| Compound | System | Functional | Result |
|---|---|---|---|
| AlN in the flat-layer P6_3/mmc-type hexagonal structure (planarity imposed), with In on 8.33% and Gd on 8.33% of cation sites | stress-free, one quasi-random Al40In4Gd4N48 cell | r2SCAN+rVV10 | Bader charge of Al (average) 2.51 e; Bader charge of In (average) 1.64 e; Bader charge of Gd (average) 1.86 e; Bader charge of N (average) -2.38 e |
| rock salt AlN with B on 4.17% of the cation sites and Lu on 4.17% of the cation sites | stress-free, one quasi-random Al44B2Lu2N48 cell | r2SCAN+rVV10 | Bader charge of Al (average) 2.54 e; Bader charge of Lu (average) 1.95 e; Bader charge of B (average) 2.26 e; Bader charge of N (average) -2.50 e |
| Al,Ta co-doped antipolar orthorhombic Pbca ZrO2 with 6.25% Al and 6.25% Ta on the cation sites | clamped to the polar phase's (001) plane at -2% biaxial strain, in its own lowest orientation, one quasi-random Zr28Al2Ta2O64 cell | r2SCAN+rVV10 | Bader charge of Al (average) 2.59 e; Bader charge of Zr (average) 2.69 e; Bader charge of Ta (average) 3.03 e; Bader charge of O (average) -1.35 e |
| wurtzite polymorph of Al0.67Sc0.33N with P substituting for 4.17 of every 100 anions | stress-free, one quasi-random Al32Sc16P2N46 cell | r2SCAN+rVV10 | Bader charge of Al (average) 2.48 e |